{"compound": "reaction MoO2Cl2* + Si* → MoO2Cl* + SiCl* on Si-terminated Mo3Si(110) precovered with 11.8 O per nm²", "system": "A = 1.35 nm²", "method": "rev-vdW-DF2", "remark": "this method puts whole depositions too far uphill; the surface itself rearranges; the layer rearranges into a higher form than its reference, and a lower one may exist; it may split as it lands; an adsorbed state may be short-lived; the layer has a lower arrangement that the search missed", "reaction energy with each species adsorbed separately [eV]": -1.02}
{"compound": "the reaction NHN* → N2* + H* on Ir(100)", "method": "optB88-vdW//rev-vdW-DF2", "remark": "not checked against measurements", "reaction energy with each species adsorbed separately [eV]": -0.48}
{"compound": "α-AlF3(01-12) with one added AlF3 unit", "system": "ligand transfer F* + Zn(acac)2 → acac* + ZnF(acac), which hands acac to the added Al atom (originally bonded to 5 F), 1.92 nm² cell", "method": "RPBE//r2SCAN+rVV10", "remark": "not checked against measurements; the product has a lower form", "E(separated products) − E(most strongly bound state found) [eV]": 0.76}
{"compound": "a-SiOCN containing 11 at.% H (Si40O40N18C10H14 cell)", "system": "reaction Si-O + HCl → Si-Cl + H-O of one molecule with one Si-O bond, lowest of all such bonds tested", "method": "r2SCAN+rVV10", "remark": "this method missed its lab check on reaction energies; the glass is a bond-switching model", "reaction energy relative to the gas-phase molecule and the pristine glass (negative = exothermic) [eV]": -0.39}